{"formula": "GaP", "sg": "P63mc", "case": "I2 stacking fault on (0001), repeated every 51 Å", "xc": "r2SCAN", "remark": "not checked against measurements; a shift away from the gap comes only from the repetition", "calculated band gap reduction [eV]": -0.012, "ΔE_v relative to the perfect crystal [eV]": -0.008, "conduction band offset relative to the perfect crystal (positive upward) [eV]": 0.005}
{"formula": "InP", "sg": "F-43m, #216", "case": "(111) nanotwin three interplanar spacings thick, for the pair of interfaces, repeat distance 51 Å", "xc": "TASK on r²SCAN geometries", "remark": "not checked against measurements; a shift away from the gap comes only from the repetition", "calculated band gap reduction [eV]": -0.007, "ΔE_v relative to the perfect crystal [eV]": 0.007, "conduction band offset relative to the perfect crystal (positive upward) [eV]": 0.014}
{"formula": "ZnS", "sg": "P6_3mc, #186", "case": "prism-plane stacking fault with (11-20) fault plane, 1/2[1-101] shift, periodic faults 31 Å apart", "xc": "TASK on r²SCAN geometries", "remark": "not checked against measurements; a shift away from the gap comes only from the repetition", "calculated band gap reduction [eV]": 0.056, "ΔE_v relative to the perfect crystal [eV]": 0.066, "conduction band offset relative to the perfect crystal (positive upward) [eV]": 0.010}
{"formula": "CdTe", "sg": "F-43m, #216", "case": "antiphase domain boundary on (110), after in-plane rigid-body translation from the ideal structure, repeat period 30 Å", "xc": "r2SCAN", "remark": "not checked against measurements", "calculated band gap reduction [eV]": 0.652, "ΔE_v relative to the perfect crystal [eV]": 0.479, "conduction band offset relative to the perfect crystal (positive upward) [eV]": -0.173}
{"formula": "GaAs", "sg": "P63mc", "case": "inversion domain boundary of Holt's type on (10-10), repeated every 31 Å", "xc": "TASK on r²SCAN geometries", "remark": "not checked against measurements", "calculated band gap reduction [eV]": 0.369, "ΔE_v relative to the perfect crystal [eV]": 0.221, "conduction band offset relative to the perfect crystal (positive upward) [eV]": -0.148}
{"formula": "Ge", "sg": "Fd-3m, #227", "case": "embedded four-layer slab with hexagonal stacking on (111), for the pair of interfaces, repeat distance 53 Å", "xc": "r2SCAN", "remark": "not checked against measurements", "calculated band gap reduction [eV]": 0.166, "ΔE_v relative to the perfect crystal [eV]": 0.091, "conduction band offset relative to the perfect crystal (positive upward) [eV]": -0.075}
{"formula": "CdS", "sg": "P6_3mc, #186", "case": "(10-10) IDB*, periodic images 29 Å apart", "xc": "HSE06 on r²SCAN geometries", "remark": "not checked against measurements; a shift away from the gap comes only from the repetition", "calculated band gap reduction [eV]": -0.010, "ΔE_v relative to the perfect crystal [eV]": 0.008, "conduction band offset relative to the perfect crystal (positive upward) [eV]": 0.018}
{"formula": "BAs", "sg": "F-43m", "case": "extrinsic stacking fault on (111), repeated every 53 Å", "xc": "TASK on r²SCAN geometries", "remark": "not checked against measurements; a shift away from the gap comes only from the repetition", "calculated band gap reduction [eV]": 0.004, "ΔE_v relative to the perfect crystal [eV]": 0.038, "conduction band offset relative to the perfect crystal (positive upward) [eV]": 0.034}
{"formula": "AlAs", "sg": "F-43m, #216", "case": "antiphase domain boundary on (110), after lateral rigid-body translation from the ideal structure, 2% in-plane biaxial tensile strain, fault spacing 30 Å", "xc": "r2SCAN", "remark": "not checked against measurements", "calculated band gap reduction [eV]": 0.512, "ΔE_v relative to the perfect crystal [eV]": 0.428, "conduction band offset relative to the perfect crystal (positive upward) [eV]": -0.085}
{"formula": "BP", "sg": "F-43m, #216", "case": "antiphase domain boundary on (112), mean value for two distinct interfaces, periodically repeated every 30 Å", "xc": "TASK on r²SCAN geometries", "remark": "not checked against measurements", "calculated band gap reduction [eV]": 0.555, "ΔE_v relative to the perfect crystal [eV]": 0.201, "conduction band offset relative to the perfect crystal (positive upward) [eV]": -0.354}
{"formula": "SiC", "sg": "P6_3mc, #186", "case": "stacking fault with Zhdanov notation (4,3) on (0001), 6H polytype, Zhdanov stacking sequence running towards the silicon face, periodically repeated at 48 Å intervals", "xc": "HSE06 on r²SCAN geometries", "calculated band gap reduction [eV]": 0.179, "ΔE_v relative to the perfect crystal [eV]": 0.001, "conduction band offset relative to the perfect crystal (positive upward) [eV]": -0.178, "calculated energy gap E_g of the pristine crystal (no fault) [eV]": 2.913}
{"formula": "InSb", "sg": "F-43m, #216", "case": "extrinsic SF on (111), periodic images 49 Å apart", "xc": "HSE06 on r²SCAN geometries", "remark": "the cell has little or no gap; a shift away from the gap comes only from the repetition", "calculated band gap reduction [eV]": -0.008, "ΔE_v relative to the perfect crystal [eV]": 0.003, "conduction band offset relative to the perfect crystal (positive upward) [eV]": 0.011}